Computed values

With PET-OMat-S (machine-learned potential), we obtain for rhombohedral Al2B3P5 (R3m) a V/N of 15 A^3/atom.
With LDA, we obtain for trigonal AlGa2N3 (P3m1) (+1.2% uniaxial strain along [11-20]) a conduction-band effective mass of 0.24 mₑ.
Calculations on γ-TiAl (P4/mmm) (at 3 GPa) with PET-OMAD-S (machine-learned potential) (remark: without LO-TO splitting) yield a highest-frequency Γ mode without LO–TO splitting of 322 cm-1.
Calculations on Ti2Se3Te (P3m1) (+1% biaxial strain in the (0001) plane) with LAK (remark: doubtful: it includes the strain energy of another functional's geometry) yield an energy difference ΔE with respect to the unstrained lattice of -11.98 meV per atom.
Calculations on orthorhombic NiPtFe2 (Cmmm) (-1% uniaxial strain along [001]) with LDA yield a net magnetization of 1.6 μB/atom.
With HSE03, we obtain for trigonal VHf3S8 (P-3m1) (+2% biaxial strain in the (0001) plane) a net magnetization of 0.1 μB/atom.
With LDA, we obtain for Hf3V2S10 (P-3m1) (on the lattice of Hf3V2Se10) a DOS within ~0.4 eV of EF of 0.404 states/eV per atom, a degree of spin polarisation around EF of 79.03 % and a largest single-site spin moment (m_max) of 1.170 Bohr magnetons.
Calculations on trigonal Zn4SSe2Te (P3m1) with PET-OMAD-S (machine-learned potential) yield a bulk modulus of 60 GPa.
With HSE06@PBE, we obtain for CaCd2As2 (P-3m1) a theoretical band gap Eg of 0.8 eV.
Calculations on hexagonal VSnS2Se2 (P-6m2) with PBE+D3(BJ) yield a V/N of 20 A^3/atom.
With PET-OMat-S (machine-learned potential), we obtain for Ni3Cu3In2 (R-3m) an elastic stiffness c11 of 202.7 GPa, an elastic stiffness c12 of 109.5 GPa, an elastic stiffness c13 of 93.01 GPa, an elastic stiffness c33 of 207.4 GPa and an elastic stiffness c44 of 22.81 GPa.
Calculations on hexagonal RuBr3 (ruthenium(III) bromide) (P6_3/mcm) (+2.4% biaxial strain in the (0001) plane, other dimensions held) with PBE+D3(BJ) yield a theoretical band gap Eg of 0.0 eV.
Calculations on K3TaO8 (I-42m) with r2SCAN+D3(BJ)-ATM yield a total (electronic + ionic) dielectric constant of 9.
Calculations on hexagonal Zn3CoCsF9 (P-6c2) with r2SCAN yield a theoretical k-mesh bandgap (can be wider than the actual bandgap, values under 0.1 eV given as 0) of 1.80 eV.
With PBEsol, we obtain for orthorhombic CdCsI2Br (Fmmm) (remark: doubtful) a conduction-band effective mass of 0.25 mₑ.
Calculations on monoclinic AlB4N3As2 (Cm) (at 2 GPa) with optB88-vdW yield a theoretical Eg (direct) of 1.207 eV.